Computed values

compound  space group  case  functional  remark  result
dissociative electron ionisation of an isolated IrO molecule into Ir⁺, neutral O and 2 outgoing electrons  -  -  B2GP-PLYP-D3(BJ)//ωB97X-D3(BJ)  not checked against measurements; a ground state's spin is unsure  thermodynamic threshold (T = 0 K) 13.61 eV
reaction of the OH⁻ anion with SiF$_3$–SnH$_3$ (model compound for SiGeSn) that cleaves the Si–Sn linkage in water  -  3 extra explicit H2O, [etchant] = 1 M, associative pathway  DLPNO-CCSD(T)/CBS//B3LYP-D4 plus ωB97M-V/SMD solvation  this method missed its lab check; the change with temperature is unreliable; rough, as its top isn't a saddle  log10 of the per-bond transition state theory rate in s⁻¹ at 80 °C in 1 M etchant 5.9
the gas-phase ligand exchange SiHCl3 + Al(CH3)3 → SiCl3CH3 + AlH(CH3)2  -  -  ωB97M-V//ωB97X-D3(BJ)  -  transmission coefficient κ (Eckart tunneling, highest TS, 100 °C) 1; transmission coefficient κ (Eckart tunneling, highest TS, 200 °C) 1; transmission coefficient κ (Eckart tunneling, highest TS, 300 °C) 1; transmission coefficient κ (Eckart tunneling, highest TS, 400 °C) 1
β-Si3N4  P63/m  interstitial Fe, charge 0, spin 1, about S6 symmetry, nucleus: Fe with 6 N at 2.47 to 2.48 Å and 6 Si at 2.77 Å, part of the defect and with the most spin  r2SCAN on HSE06 geometries  transition-metal guests' couplings missed their lab check; the orbital term is left out, and may be large  isotropic hyperfine constant a of iron-57 -63.9 MHz; iron-57 axial hyperfine constant (A∥ − A$_{iso}$)/2 -1.60 MHz
Ti in place of one Ni atom 2.0 Å below the ferromagnetic Ni(111) surface  -  -  BEEF-vdW on rescaled rev-vdW-DF2 geometries  the same calculation in rev-vdW-DF2 missed its lab check on pure metals  ΔE for host + Ti(s) → host with Ti replacing one Ni + Ni(s, ferromagnetic) -1.69 eV; E$_{seg}$ (vs. equivalent site 4.0 Å deep, negative when this site is preferred) -0.24 eV
reaction Ru(chd)(CO)3* → Ru(chd)(CO)2* + CO* on Ru(0001) precovered with 7.5 O per nm²  -  1.59 nm² cell, chd: 1,3-cyclohexadiene  harmonic transition-state theory on optB88-vdW//rev-vdW-DF2  the same calculation in rev-vdW-DF2 missed its lab check on clean surfaces' barriers; may be too fast, as any rise to the separated fragments isn't counted  log10 k$_f$(200 °C) in s⁻¹ 8.7; log10 k$_f$(300 °C) in s⁻¹ 9.5; log10 k$_f$(400 °C) in s⁻¹ 10.0; log10 of the reactive uptake coefficient at 300 °C, excluding site blocking by the layer 0.0
reaction Mo(CH2CHCH2)Cp(CO)2* → MoCp(CO)2* + CH2CHCH2* on Mo(111)  -  -  harmonic transition-state theory on RPBE//rev-vdW-DF2  -  log10 k$_f$(200 °C) in s⁻¹ 13.0; log10 k$_f$(300 °C) in s⁻¹ 13.1; log10 k$_f$(400 °C) in s⁻¹ 13.1; log10 of the backward rate constant in site⁻¹ s⁻¹ at 300 °C and unit coverages -1.3; log10 of the probability of reaction per surface impingement from the gas at 300 °C 0.0
appearance of F⁺ from gaseous WF(OH) under electron impact (co-products: W(OH) + 2 e⁻)  -  -  ωB97M-V//ωB97X-D3(BJ)  not checked against measurements; a ground state's spin is unsure  thermodynamic threshold (T = 0 K) 23.83 eV
B20 cobalt monosilicide  -  substitutional S on the Si site  r²SCAN  not checked against measurements  trace of the relaxation volume tensor 0.9 Å3; dE_f/dε for biaxial strain in the (001) plane, tension positive -17 meV/%; strain coefficient of the formation energy for uniaxial stress along [100], tension positive -6 meV/%
gas-phase reaction Zr(NMe2)3(NEtMe) → Zr(NHMe)(NMe2)3 + C2H4  -  -  PBE0-D3(BJ)  not checked against measurements  reaction enthalpy at 298 K 101.2 kJ/mol; reaction entropy at 298 K and 1 bar 177 J/(mol K)
gas-phase reaction BHBr2 → BHBr + Br  -  -  r2SCAN+rVV10//PBE0-D3(BJ)  not checked against measurements  reaction enthalpy at 298 K 420.8 kJ/mol
RuAl (CsCl prototype) with Al-for-Ru substitution at the asymmetric (3 -4 0)/(2 -11 10) CSL boundary (Σ75, 52.2°)  -  lowest-energy candidate structure, antisites per unit area: 1.5 nm⁻²  r2SCAN + Landauer transport  this method missed its lab check on pure metals' clean boundaries  AR 1.53 fΩ m²; mean probability of electron backscattering into the (3 -4 0) grain for incidence from that grain 67.5 %; mean probability of electron backscattering into the (2 -11 10) grain for incidence from that grain 67.6 %; Landauer conductance divided by cross-sectional area 0.4412 ×10¹⁵ S/m²